interstitial sulfur impurity in an asymmetric Σ75 coincidence boundary of fcc copper, (3 4̄ 0)/(2 1̄1 10), 52.2°, site ranked 57 of 62 from the most stable by a learned potential, 1.04 solute atoms per nm²
functional: r²SCAN
remark: not checked against measurements; it moved off that site as it relaxed; may depend on the cell's size
solute energy relative to that at its most favourable site in bulk Cu (negative values indicate a segregation tendency): -0.94 eV

Al(C₂H₅)₂I_ads → Al(C₂H₅)₂_ads + I_ads on aluminum-terminated Al₃Ti(110)
functional: RPBE//rev-vdW-DF2
remark: this method puts whole depositions too far uphill
reaction energy at infinite separation of the adsorbed species: -0.25 eV

CH₂CHCH* → C₂H₂* + CH₂* reaction on silicon-terminated MnP-type RhSi(011) (axes b < a < c)
functional: RPBE//rev-vdW-DF2
forward activation barrier from the adsorbed reactant: 1.86 eV

proton dissociation step [CeCl(H₂O)₇]^3+ <=> [CeCl(OH)(H₂O)₆]^2+ + H^+ in water
functional: r²SCAN-D4/SMD//B3LYP-D4 with 12 explicit outer waters
remark: the same calculation in ωB97M-V/SMD missed its lab check; the method's mean absolute error on like measurements is 2.6 log units
dissociation constant (pKa, 25 °C): -0.3

(0001)-oriented β-Si₃N₄ with surface concentrations of 6.0 × 10¹⁴ NH₂/cm² and 6.0 × 10¹⁴ NH/cm², C atom (in C5H5Ru; bonded to H, 2 C and Ru; one of 5 alike) of the adsorbed product of the step N-H* + RuCp2 → N-Ru(C5H5)* + CpH, coverage 0.67 per nm²
functional: r²SCAN on r²SCAN+rVV10 geometries
remark: the product may have lower forms
Bader atomic charge q(C) in the electronic ground state: -0.12 e
Bader charge of C with the core hole (hole charge included): -1.18 e
adsorbate Bader electron gain in the core-hole state (overstates charge transfer): 0.30
max–min spread in initial-state C 1s chemical shifts among like atoms: 0.18 eV

an isolated pair of neutral Rh and Ir atoms, lowest electronic state found
functional: scalar-relativistic r²SCAN
energy gap between the two lowest electronic configurations found at 0.4 Å: 0.04 eV
energy gap between the two lowest electronic configurations found at 0.45 Å: 0.32 eV
energy gap between the two lowest electronic configurations found at 0.5 Å: 0.17 eV
energy gap between the two lowest electronic configurations found at 0.6 Å: 0.60 eV
energy gap between the two lowest electronic configurations found at 0.7 Å: 0.16 eV
energy gap between the two lowest electronic configurations found at 0.8 Å: 0.44 eV

ML SnS₂/ML Ga₂Se₃ vdW heterostructure (Ga₂Se₃ in the polar α-In₂Se₃ phase), 1×1 on 1×1 cells, the polar layer strained to fit, the polar layer's dipole away from SnS2, which lies on its sixfold side
functional: optB86b-vdW
remark: not checked against measurements
conduction band discontinuity, Ec(SnS₂) − Ec(polar layer): -0.413 eV
SnS₂ conduction band edge position versus the vacuum level outside the polar layer's bottom surface: -4.113 eV

tetragonal PbTiO₃(001) film (space group P4mm) between two short-circuited SrO-terminated SrRuO₃(001) electrodes, 17 cation planes thick, ending in TiO2, cubic perovskite SrRuO3 strained to fit the film, abrupt single-domain model, with Zr in place of all the outermost cations at its top interface, polarized away from the top interface, at the interface that the polarization points away from
functional: r²SCAN+rVV10
remark: not checked against measurements
N_contacts/A for Zr(film)–Sr(electrode): 26.6 per nm²
shortest Zr(film)–Sr(electrode) distance: 3.53 angstrom
average length of interfacial contacts between Zr atoms of the film and Sr atoms of the electrode: 3.53 angstrom

perovskite SrZrO3, (110) film at +2% biaxial strain, space group Pnma, pseudocubic axes a ≤ b, single domain at 0 K and fixed strain
functional: PBEsol
remark: not checked against measurements
mean static relative permittivity: 46.0
through-thickness static relative permittivity: 36.6
a-axis static dielectric constant: 38.0
total (electronic + ionic) dielectric constant along b: 38.0
static relative permittivity along the c axis: 61.9

hydroxylated m-HfO₂(1̄11) with 2.3 terminal and 2.3 bridging OH/nm², etch step *Hf + *OH + HCl(g) → *Hf-Cl + H2O(g) (HCl turning OH into H2O), 1.31 nm² cell
functional: HSE06-D3(BJ)//r²SCAN+rVV10
remark: not checked against measurements; a barrierless path may exist; a lower path may exist
Ea from the adsorbed state: 0.07 eV
ETS relative to the separated reactants: -0.53 eV

product complex for the gas-phase abstraction reaction MoOCl₃ + CH₃ → MoOCl₂ + CH₃Cl, triplet
functional: PW6B95-D3(BJ)//ωB97X-D3(BJ)
remark: not checked against measurements
enthalpy at 298 K with respect to the infinitely separated reactants: -65.2 kJ mol⁻¹

Al adatom on Al-terminated L12 Al3Sc(110), ideal cut, lowest-energy termination
functional: RPBE + transition-state theory with r²SCAN vibrations
remark: the same calculation in r2SCAN missed its lab check on pure metals' adatoms
log10 D of the defect itself, not weighted by its concentration, in cm²/s at 300 °C along [001]: -8.9
decimal logarithm of the thickness-weighted surface mass diffusivity δD in cm³/s at 100 °C, [001] direction, in the stoichiometric crystal: -23.2
decimal logarithm of the thickness-weighted surface mass diffusivity δD in cm³/s at 300 °C, [001] direction, in the stoichiometric crystal: -18.2
decimal logarithm of the thickness-weighted surface mass diffusivity δD in cm³/s at 400 °C, [001] direction, in the stoichiometric crystal: -16.8

CuAl₂ (I4/mcm, tetragonal), free-standing (100) slab, 0.5 nm thick,, 5 atomic layers, both faces Al-terminated and cut 1.09 Å above the next Al layer, 300 K, current along [001]
functional: RPBE on rescaled r²SCAN geometries
remark: not checked against measurements
ballistic conductance per unit width for a Fermi level shift of -0.2 eV: 10.5 G₀/nm
ballistic conductance per unit width for a Fermi level shift of -0.1 eV: 9.77 G₀/nm
ballistic conductance per unit width for a Fermi level shift of +0.1 eV: 8.47 G₀/nm
ballistic conductance per unit width for a Fermi level shift of +0.2 eV: 8.06 G₀/nm

amorphous mixed oxide of indium, gallium and zinc in the atomic proportions 1:2:1, O atom (bonded to 2 Ga and 1 Zn; 3.82 Å from the defect) at interstitial H (charge +1; as a hydroxyl; nearest metals Ga at 2.4 Å, In at 2.6 Å, In at 2.7 Å, In at 2.9 Å and In at 3.0 Å)
functional: HSE06 on r²SCAN geometries
remark: such values missed their lab check; a learned potential made the glass
NQCC C_Q for ¹⁷O: 5.34 MHz

reaction Ti(CH2)* → Ti* + CH2* on Al-terminated γ-TiAl(110)
functional: harmonic transition-state theory on r²SCAN+rVV10//rev-vdW-DF2
remark: the same calculation in rev-vdW-DF2 missed its lab check on barriers; the saddle has no imaginary mode on a rigid slab; the energy of spin polarization is rev-vdW-DF2's; the barrier may be too low, as DFT didn't follow the whole path; the slab's lower magnetic state isn't used
log10 of the forward rate coefficient in s⁻¹ at 200 °C: 2.1
log10 of the forward rate coefficient in s⁻¹ at 300 °C: 4.0
log10 of the forward rate coefficient in s⁻¹ at 400 °C: 5.4

adsorbate-free Ru(0001) surface, ordered monolayer of the alkyne C6H10 (R-C≡CH → RCC* + ½ H2, R = butyl)
functional: rev-vdW-DF2
remark: not checked against measurements; a small difference, which magnifies errors
energy change per molecule added on taking the packing density from 3.97 to 4.54 per nm² (negative if energy is released): -2.2 eV
energy change per molecule added on taking the packing density from 4.54 to 5.29 per nm² (negative if energy is released): -2.7 eV

c-In₂O₃, O self-interstitial, charge -1, spin 1/2, about C1 symmetry, nucleus: In with 6 O at 2.14 to 2.23 Å, 3.64 Å from the atom with the most spin
functional: r²SCAN on HSE06 geometries
remark: this charge is never the stable one
e²Qq/h of ¹¹⁵In: 143 MHz
spin density integrated over the atom's Voronoi cell: -0.001 electrons

clean α-Al₂O₃(0001) surface, reaction Al* + SiF4(g) → [1 Si in Al's place, with 1 F adsorbed]* + AlF3(g) at a top Al atom (originally bonded to 3 O), 1.37 nm² cell
functional: ωB97M-V//r²SCAN+rVV10
remark: not checked against measurements
energy of reaction for the conversion: -0.84 eV

reaction CHNC* → CH* + CN* on Si-terminated IrSi(011) (axes b < a < c)
functional: rev-vdW-DF2
remark: this method missed its lab check
forward activation barrier from the adsorbed reactant: 1.02 eV

a-SiO₂ surface with an areal OH density of 4.1 × 10¹⁴ cm⁻², reaction O-H* + SiH3(NiPr2) → O-SiH2(NiPr2)* + H2 (first ligand exchange), 1.45 nm² cell
functional: HSE06-D3(BJ)//r²SCAN+rVV10 with a ωB97M-V cluster correction
remark: not checked against measurements; includes a rearrangement after desorption; one patch of a glass that a learned potential made
desorption energy of the gaseous byproduct: -0.21 eV

bare TiN(100) slab, reaction RuCp2 → C10H9Ru* + H* (by C-H scission, on the surface's metal atoms; RuCp2 = bis(cyclopentadienyl)ruthenium) at a full inhibitor layer of butanethiol (bound by BuSH → C4H9S* + ½ H2; 5.6 per nm²), less one molecule per cell,, 1.78 nm² cell, gas at 10 Pa
functional: transition-state theory on rev-vdW-DF2//r²SCAN+rVV10
remark: not checked against measurements; from a constrained structure, not a true saddle; the reference layer relaxed to a lower form; with estimated vibrations
Ea(from adsorbed state, 250 °C) in the Arrhenius rate law: 4.10 eV
log10 k_fwd (k_fwd in s⁻¹, adsorbed reactant) at 250 °C: -26.7
log10 of the reaction probability per impingement at T = 250 °C: -39.6

gaseous Te(SiMe3)2, name: bis(trimethylsilyl)tellurium
functional: ωB97X-D3(BJ)
r(Te-Si) (center to ligand): 2.478 angstrom
Si–Te–Si valence angle: 99 °

single Ru adatom on Ir(111) covered by one pseudomorphic Pt layer
functional: r²SCAN+rVV10
remark: the added element's arrangement is assumed
nearest-neighbour distance to Pt at the preferred adsorption site: 2.54 angstrom
perpendicular height over the clean surface's highest atom, in the most favorable site: 1.98 angstrom
Bader partial charge at the energetically preferred site: 0.50 e
adatom local spin magnetic moment, magnitude, by Hirshfeld analysis at the energetically most favourable site: 2.90 Bohr magnetons
energy of the hcp hollow relative to the fcc hollow: 0.046 eV

SiO₂/Si(110) interface, Si dangling bond (backed by three Si, a centre of the Pb family) near the interface, 0.9 Å into the Si from interface 2
functional: HSE06
remark: one site in one model; this method failed its lab check
effective correlation energy U_eff at charge state 0: 0.98 eV

H atom transfer from adsorbed SiH₃Cl to the Si-terminated (112) surface of tetragonal WSi₂, leaving SiH₂Cl*
functional: harmonic transition-state theory on RPBE//rev-vdW-DF2
remark: the saddle is mainly another motion than the bond's breaking; the reactant is unbound in this method, so this means little
log10 of the forward rate coefficient in s⁻¹ at 200 °C: 8.8
log10 of the forward rate coefficient in s⁻¹ at 300 °C: 9.2
log10 of the forward rate coefficient in s⁻¹ at 400 °C: 9.5

a 3-atom Bi cluster on graphene, lowest heaped or upright form
functional: r²SCAN+rVV10
shortest Bi-Bi bond length in the cluster: 2.87 angstrom
shortest interatomic distance to C in the surface: 3.74 angstrom
cluster net charge from Bader analysis: 0.05 e
total Hirshfeld spin moment of the cluster: 1.0 Bohr magnetons
cluster–support adhesion energy, E_adh (gas-phase cluster fixed in the adsorbed geometry as reference, positive for binding): 0.38 eV

gas-phase DEA reaction HfFCl₃ + e⁻ → HfFCl₂⁻ + Cl
functional: B2GP-PLYP-D3(BJ)//ωB97X-D3(BJ)
remark: not checked against measurements
0 K thermochemical threshold energy: 3.94 eV

wurtzite AlN with Li on 4.17% of the cation sites and Si on 8.33% of the cation sites, stress-free, one quasi-random Al42Si4Li2N48 cell
functional: HSE06
remark: the same calculation in r2SCAN+rVV10 missed its lab check
thickness-extensional coupling factor squared, k_t²: 6.9 %

ClF3 adsorbed on a free monolayer of MoS2, with one top S in 16 missing, coverage 0.72 per nm², reacted: split into F2Cl (unbound) and F (on Mo), 1 Cl-F bond opened
functional: HSE06-D3//r²SCAN+rVV10
remark: not checked against measurements; other products may be lower
ΔE_ads, reactive, from the gas phase (exothermic < 0): -3.81 eV

symmetric [11̄0] tilt grain boundary on the (331) plane in rutile SnO₂
functional: r²SCAN
remark: not checked against measurements; a lower structure may exist
work of separation: 1.77 J m-2

Pca2₁ HfO₂ with 12.5% Yb on cation sites, compensated by vacancies on 3.12% of O sites, stress-free, one quasi-random Hf28Yb4O62 cell, uniform polarization reversal with oxygen crossing the cation planes, through Pbcm
functional: HSE06 on r²SCAN+rVV10 geometries
remark: 4f levels left out
computed band-gap energy (at the transition state): 4.90 eV

aqueous [B(OH)3], trigonal planar, singlet
functional: ωB97M-V/SMD//B3LYP-D4 with no outer waters
Wiberg bond index (WBI) between B and the hydroxo ligand: 0.99